With HSE06 hybrid DFT, we obtain for triclinic Al8C2O3S5 [P1] an average volume per atom of 16.2 Å³ per atom.